DFT results

We ran r2SCAN ΔSCF on r2SCAN+rVV10 geometries on a surface Mo atom (bonded to O and 10 Mo, and to N of the adsorbate; 1.1 Å below the adsorbate-free surface's top heavy atom) beside the adsorbed product of the step NH3 → NH2* + H* (NH3 dissociates at a bond to H) on Mo(110), with half a layer of O in threefold hollows (2×1) (coverage 0.89 per nm²) (remark: the product may have lower forms) and found that its Mo 3d5/2 binding energy (referenced to the Fermi level, calibrated to one measured line) is 228.16 eV, its ΔE_B(Mo 3d5/2) relative to the substrate line is 0.26 eV, its initial-state contribution to the substrate-referenced molybdenum 3d5/2 binding-energy shift is 0.36 eV and its ΔBE_final(Mo 3d5/2) vs. substrate peak is -0.10 eV.